First-principles data

1. Ru in Fm-3m, under a constant hydrostatic pressure of 4 GPa, in tension along [100], other stresses relaxed, stress and strain counted from the hydrostatic state: DFT-r2SCAN (remark: past the first instability in r2SCAN) shortest Ru-Ru distance (among the unstrained crystal's neighbours, at the highest stress) 2.53 Å, longest Ru-Ru distance (among the unstrained crystal's neighbours, at the highest stress) 2.92 Å